DFT results

Q: What does r2SCAN+rVV10 give for a scandium dodecaboride (111) (Fm-3m)/tin monosulfide (100) (Pnma) stack (remark: this method failed a lab check: work of separation)?
A: The work of separation W_sep is 1.12 J m-2.

Task: estimate the r2SCAN+rVV10 result for a gold(111) (Fm-3m)/zirconium germanate (103) (I4_1/a) stack, lattice match 3 (remark: this method failed a lab check: work of separation).
Answer: work of separation W_sep 0.741 J m-2

Q: What does r2SCAN+rVV10 give for a ruthenium(0001) (P6_3/mmc)/gold(111) (Fm-3m) stack, lattice match 4?
A: The work of separation W_sep is 3.37 J m-2, the minimum interfacial distance is 2.64 Å and the work function of Ru minus that of Au is -0.287 eV.

Task: estimate the r2SCAN+rVV10 result for P4/nmm ThOTe(001) on Pnma CsPbBr3(010).
Answer: work of separation W_sep 0.313 J m-2, minimum interfacial distance 3.31 Å and interface dipole barrier -0.373 eV

Q: What does r2SCAN+rVV10 give for a lithium hydroxide (001) (P4/nmm)/carbon(100) (Fd-3m) stack?
A: The work of separation W_sep is 0.309 J m-2, the minimum interfacial distance is 2.51 Å and the interface dipole barrier is -0.586 eV.

Task: estimate the r2SCAN+rVV10 result for a barium titanate (100) (Amm2)/thallium bismuth sulfide (01-12) (R-3m) stack.
Answer: work of separation W_sep 0.895 J m-2, minimum interfacial distance 2.45 Å and interface dipole barrier -0.359 eV

Task: estimate the r2SCAN+rVV10 result for silver(001) on top of lead fluoride (110) (remark: this method failed a lab check: a work of adhesion's change between two substrates).
Answer: work of separation W_sep 0.520 J m-2, metal–substrate work of adhesion W_a (not exceeding 2σ_metal) 0.523 J m-2 and contact angle θ 127 °

Q: What does r2SCAN+rVV10 give for a sodium(110) (Im-3m)/Pt2Ge(10-10) (P-62m) stack?
A: The work of separation W_sep is 1.86 J m-2, the minimum interfacial distance is 2.86 Å and the work function of Na minus that of Pt2Ge is -2.11 eV.

Task: estimate the r2SCAN+rVV10 result for a hafnium(0001) (P6_3/mmc)/HgCdTe2(001) (P-4m2) [zincblende (100)] stack (remark: this method failed a lab check: work of separation).
Answer: work of separation W_sep 2.12 J m-2

Q: What does r2SCAN+rVV10 give for an indium borate (10-11) (R-3c)/indium tantalate (010) (P2/c) stack?
A: The work of separation W_sep is 1.32 J m-2, the minimum interfacial distance is 2.06 Å and the interface dipole barrier is -0.159 eV.

Q: What does r2SCAN+rVV10 give for ruthenium(0001) on top of Al-terminated lithium aluminate (101) (remark: this method failed a lab check: a work of adhesion's change between two substrates)?
A: The work of separation W_sep is 1.80 J m-2, the metal–substrate work of adhesion W_a (not exceeding 2σ_metal) is 1.80 J m-2 and the contact angle θ is 116 °.

Task: estimate the r2SCAN+rVV10 result for a magnesium(10-10) (P6_3/mmc)/gadolinium aluminate (100) (Pnma) stack, lattice match 2 (remark: this method failed a lab check: work of separation).
Answer: work of separation W_sep 1.24 J m-2